First-principles data

1. gas-phase dissociative electron attachment e⁻ + NEt3 → CH3CH2N(CH2)CH2CH3 + CH3⁻, parent molecule: triethylamine: CCSD(T)//ωB97X-D3(BJ) (remark: not checked against measurements) thermochemical threshold at 0 K 3.32 eV
2. reaction WCl<sub>3</sub>Br<sub>2</sub>(g) + e⁻ → WCl<sub>3</sub>Br⁻(g) + Br(g): r2SCAN-D4//ωB97X-D3(BJ) (remark: not checked against measurements) thermochemical threshold at 0 K 0.27 eV
3. the gas-phase dissociative electron attachment e⁻ + HONO → N(OH) + O⁻, parent molecule: nitrous acid: PBE0-D3(BJ)//ωB97X-D3(BJ) (remark: not checked against measurements) thermochemical threshold at 0 K 3.97 eV
4. the gas-phase dissociative ionization e⁻ + Si(OMe)3(O2CH) → Si(OMe)3⁺ + O2CH + 2 e⁻: r2SCAN-D4//ωB97X-D3(BJ) (remark: not checked against measurements) thermochemical threshold at 0 K 11.26 eV
5. AlF⁺ + OH + 2e⁻ channel in electron ionization of gas-phase AlF(OH): CCSD(T)//ωB97X-D3(BJ) (remark: not checked against measurements) thermochemical threshold at 0 K 12.96 eV
6. dissociative (e,2e) reaction of gas-phase ReBr<sub>3</sub> leading to neutral ReBr<sub>2</sub> and the Br⁺ ion: CCSD(T)//ωB97X-D3(BJ) (remark: not checked against measurements) thermochemical threshold at 0 K 14.26 eV
7. dissociative electron attachment to gas-phase NiHF yielding H⁻ and NiF: CCSD(T)//ωB97X-D3(BJ) (remark: not checked against measurements) thermochemical threshold at 0 K 2.06 eV
8. dissociative electron attachment to gas-phase HfI<sub>4</sub> yielding I⁻ and HfI<sub>3</sub>: CCSD(T)//ωB97X-D3(BJ) (remark: not checked against measurements) thermochemical threshold at 0 K 0.72 eV
9. gas-phase negative ion formation via e⁻ + MoBr2(CO)3 → MoBr(CO)3⁻ + Br: r2SCAN-D4//ωB97X-D3(BJ) (remark: not checked against measurements; a ground state's spin is unsure) thermochemical threshold at 0 K -0.91 eV
10. gas-phase dissociative ionization e⁻ + InMe3(C2H4) → InMe3 + C2H4⁺ + 2 e⁻: r2SCAN-D4//ωB97X-D3(BJ) (remark: not checked against measurements) thermochemical threshold at 0 K 10.46 eV
11. electron-induced heterolytic cleavage FeI(CO)<sub>3</sub> → Fe(CO)<sub>3</sub>⁺ + I⁻ in the gas phase: B2GP-PLYP-D3(BJ)//ωB97X-D3(BJ) (remark: not checked against measurements; a ground state's spin is unsure) thermochemical threshold at 0 K 7.01 eV
12. dissociative (e,2e) reaction of gas-phase OsO<sub>2</sub>F leading to neutral OsO<sub>2</sub> and the F⁺ ion: ωB97M-V//ωB97X-D3(BJ) (remark: not checked against measurements) thermochemical threshold at 0 K 22.44 eV